hexagonal NiO (P6$_3$/mmc) was studied in r2SCAN+U, where its ΔH$_f$ equals -1.2 eV per atom. Measurements on NiO (Fm-3m) find a formation enthalpy of -59.3 kcal/mol (298 K).
orthorhombic IrRuYB$_2$ (F222) was studied in PBE, where its ΔH$_f$ equals -0.7 eV per atom.
Within r2SCAN, NaPbScF6 (C2/c) is found to have a ΔH$_f$ of -3.4 eV per atom.
Within PBE, orthorhombic CrGaS$_3$ (Pnma) is found to have a ΔH$_f$ of -0.7 eV per atom.